With HSE06, we obtain for cobalt substitution for nickel at the NiGe(101)/Ge(111) interface (incorporated dose: 1.79x10^14 at/cm2) (remark: an idealized interface; the same calculation in r2SCAN failed its lab check) an energy at the Ni site in the second atomic layer of NiGe relative to the main interface site of 0.00 eV and an energy change on moving the impurity from the main interface site to the Ni site in the bulk of NiGe of 0.18 eV. With r2SCAN, we obtain for a film of AuCu on Cd2SeTe(110) a specific interface energy γi of 0.76 J m-2. With r²SCAN+rVV10, we obtain for orthorhombic ZrSi2(010) with an orthorhombic NiSi(001) overlayer an ideal work of separation of 3.07 J m-2, a shortest distance across the interface of 2.35 Å and a CPD of 0.18 eV. With r²SCAN+rVV10 with HSE06 band edges, we obtain for P21/m NbSe3(001) on Fd-3m ZnAl2S4(110) (remark: this method failed a lab check: a barrier's change between two metals on one substrate) an n-type SBH of 0.81 eV and a p-type SBH of 2.60 eV. With r²SCAN with HSE06 band edges, we obtain for a film of Li on GaSb(110) (remark: this method failed a lab check: a barrier's change between two contacts on one III–V crystal; this method failed a lab check: a barrier's change between two nitrides or other such compounds on Si or Ge) an n-type SBH of -0.09 eV and a p-type SBH of 0.62 eV. With r²SCAN+rVV10, we obtain for Cmcm LaRh(010) on Pm-3m KNiF3(100) (remark: this method failed a lab check: work of separation) an ideal work of separation of 2.45 J m-2. With r²SCAN+rVV10, we obtain for Pmn21 Ag3AsS4(010) on P21/c La2SiO5(10-1) an ideal work of separation of 0.44 J m-2, a shortest distance across the interface of 2.26 Å and an interface dipole barrier of 0.63 eV. Calculations on the PbTi0.25Sn0.75O3/SrHfO3 heterojunction, pseudomorphic on Ba0.5Pb0.5SnO3(001) with a dielectric-dependent hybrid + SOC yield a valence band offset (PbTi0.25Sn0.75O3 relative to SrHfO3) of 1.071 eV, a calculated bandgap of PbTi0.25Sn0.75O3 of 3.370 eV and a calculated bandgap of SrHfO3 of 6.434 eV. Calculations on an interstitial fluorine impurity at the film-substrate interface of GaAs on Ge(001) (incorporated dose: 1.55x10^14 at/cm2) with r2SCAN yield an energy of an interstitial in Ge away from the interface, relative to the main interface site of 0.53 eV, an E_rel of the interface interstitial vs. the main interface site of 0.00 eV and a ΔE (interstitial in GaAs interior minus main interface site) of 0.27 eV. Calculations on hexagonal Co(10-10) with a tetragonal Co2B(110) overlayer with r²SCAN+rVV10 yield an ideal work of separation of 5.11 J m-2, a shortest distance across the interface of 2.04 Å and a CPD of -0.42 eV. Calculations on cubic RbHgF3(100) with a trigonal PtSe2(0001) overlayer with r²SCAN+rVV10 yield a shortest distance across the interface of 2.66 Å and an interface dipole barrier of -0.72 eV. With a dielectric-dependent hybrid + SOC, we obtain for the Ba0.5Pb0.5Sn0.75Ti0.25O3/BaSn0.5Hf0.5O3 heterojunction, pseudomorphic on Ba0.5Pb0.5Sn0.75Ti0.25O3(001) (remark: this method failed a lab check: barrier for electrons) a conduction band offset (BaSn0.5Hf0.5O3 relative to Ba0.5Pb0.5Sn0.75Ti0.25O3) of 2.257 eV. With r²SCAN+rVV10, we obtain for monoclinic MgGeO3(11-1) with a cubic V(110) overlayer a shortest distance across the interface of 1.97 Å and an interface dipole barrier of 1.00 eV. With r2SCAN, we obtain for crystalline WN in contact with amorphous HfSiO4, with 2 interfacial O atoms per nm² (remark: a learned potential made the glass; this method failed its lab check) an effective work function of the metal on the dielectric of 4.697 eV. Calculations on NiW in contact with amorphous HfO2 with r2SCAN (remark: a learned potential made the glass; this method failed a lab check: effective work function on HfO₂) yield an effective work function of the metal on the dielectric of 4.103 eV. With r²SCAN with HSE06 band edges, we obtain for a film of Pd2As on β-Ga2O3(100) (remark: this method failed its lab check) an n-type SBH of 0.77 eV and a p-type SBH of 3.41 eV. Calculations on the AlSb0.6875As0.3125/Ga0.1875Al0.8125Sb heterojunction, pseudomorphic on GaSb(110) with HSE06 + SOC yield a conduction band offset (Ga0.1875Al0.8125Sb relative to AlSb0.6875As0.3125) of 0.113 eV, a valence band offset (AlSb0.6875As0.3125 relative to Ga0.1875Al0.8125Sb) of -0.215 eV, a calculated bandgap of AlSb0.6875As0.3125 of 1.460 eV and a calculated bandgap of Ga0.1875Al0.8125Sb of 1.359 eV. With HSE06, we obtain for carbon substituting for arsenic at the Pt(001)/GaAs(001) interface (incorporated dose: 1.56x10^14 at/cm2) (remark: a coarse k-mesh; an idealized interface; the same calculation in r2SCAN failed its lab check on Si and Ge) a Schottky barrier height change for electrons relative to the clean interface of 0.17 eV. Calculations on a film of VIr3 on InGaAs2(001) with r²SCAN with HSE06 band edges (remark: this method failed its lab check) yield an n-type SBH of -0.21 eV and a p-type SBH of 0.73 eV. With r²SCAN+rVV10, we obtain for cubic CuBr(110)/tetragonal MgSiAs2(110) (remark: this method missed its lab check) a valence band offset (CuBr relative to MgSiAs2) of 1.02 eV and a conduction band offset (CuBr relative to MgSiAs2) of 0.44 eV. In the lab, ScN (Fm-3m) shows a band gap of 0.9 eV. Calculations on ScN (Fm-3m) with HSE06 yield a calculated energy gap of 0.92 eV. Calculations on rhombohedral InSe(0001) with a rhombohedral KLuS2(0001) overlayer with r²SCAN+rVV10 yield an ideal work of separation of 0.24 J m-2, a shortest distance across the interface of 3.50 Å and an interface dipole barrier of -1.99 eV. With r²SCAN+rVV10, we obtain for cubic HoTl(111) with a hexagonal V2AlC(0001) overlayer an ideal work of separation of 2.80 J m-2, a shortest distance across the interface of 2.72 Å and a CPD of 0.66 eV. With r2SCAN, we obtain for W3Pb in contact with amorphous HfSiO4 (remark: a learned potential made the glass; this method failed a lab check: effective work function on HfO₂) an effective work function of the metal on the dielectric of 4.554 eV. With r²SCAN+rVV10 with HSE06 band edges, we obtain for cubic MgO(100)/rhombohedral RbLuSe2(0001) a valence band offset (MgO relative to RbLuSe2) of -4.40 eV and a conduction band offset (MgO relative to RbLuSe2) of -0.37 eV. With r²SCAN+rVV10 with HSE06 band edges, we obtain for a La(001)/layered boron nitride-structured BN(0001) stack an n-type SBH of 1.11 eV. Calculations on the GaP/Ga0.625Al0.375P heterojunction, pseudomorphic on GaP(110) with HSE06 + SOC yield a conduction band offset (Ga0.625Al0.375P relative to GaP) of -0.224 eV, a valence band offset (GaP relative to Ga0.625Al0.375P) of 0.216 eV, a calculated bandgap of GaP of 2.218 eV and a calculated bandgap of Ga0.625Al0.375P of 2.210 eV. Calculations on rhombohedral KDyS2(10-14) with a cubic HfPdSn(110) overlayer with r²SCAN+rVV10 yield an ideal work of separation of 0.97 J m-2, a shortest distance across the interface of 2.53 Å and an interface dipole barrier of 1.40 eV. Calculations on a film of LaZn on AlGaN2(000-1) with r²SCAN with HSE06 band edges (remark: this method failed its lab check) yield an n-type SBH of 2.27 eV and a p-type SBH of 1.91 eV. With r2SCAN, we obtain for Si(001)/NiSi(001) heterointerface with N atoms occupying Si sites (incorporated dose: 1.12x10^14 at/cm2) (remark: another sort of site lies lower; a nearly equal site gives another shift; the contact is strongly strained; the reference site may not be converged; an idealized interface; this method failed its lab check) an E_seg (from bulk Si) of -2.33 eV, an interfacial segregation energy relative to bulk NiSi of -4.07 eV and a partition energy in NiSi relative to Si of 1.74 eV. Calculations on Fm-3m Rb2S(111) on Pmc21 AlInN2(010) [wurtzite (10-10)] with r²SCAN+rVV10 with HSE06 band edges yield a valence band offset (Rb2S relative to AlInN2) of 1.05 eV and a conduction band offset (Rb2S relative to AlInN2) of 1.50 eV. Calculations on Pm-3m FeNi3(110) on Pnma LaYO3(001) with r²SCAN+rVV10 (remark: this method failed a lab check: work of separation) yield an ideal work of separation of 2.15 J m-2.